DFT results

| Crystal | Space group | Case | Method | Remark | net spin moment [μB per atom] | measured |
|---|---|---|---|---|---|---|
| CoRhYP₂ | I4̄m2, No. 119 | keeping the CaRhCoP₂ lattice | r2SCAN | - | 0.29 | - |
| L12 Ni3Mn | Pm-3m | - | MGGAC | - | 1.40 | saturation moment per atom 1.1 μB (Cu3Au type, 0 K, ordered) |
| SrPbFeNbO6 | F-43m | - | SCAN | not the ground state | 0.50 | - |
| Pd₂Co₃La | Cmmm, No. 65 | ε = -3% along [010], all other strain components zero | PBEsol | - | 0.76 | - |
| AgMnInS3 | P1 | +2% biaxial strain in the (001) plane, other dimensions held | r2SCAN | - | 0.00 | - |
| TiAgAu | I4mm | - | LDA | - | 0.09 | - |
| AlMnMg | Pmmm, No. 47 | - | optB86b-vdW | - | 0.74 | - |
| RhIr₃Mn₂Ta₂ | Fmmm, No. 69 | - | LDA | - | 0.62 | - |
| PtMnBr₆ | R3̄, No. 148 | - | MS1 | - | 0.00 | - |
| Al₂MnTe₄ | I4̄2m, No. 121 | under +3.38% shear between [001] and [110] | HSE06 | - | 0.00 | - |
| CuSiSO2 | Pmc21 | - | LDA | - | 0.00 | - |
| Mn3Mo | Immm | -0.8% biaxial strain in the (001) plane | PBEsol | - | 0.80 | - |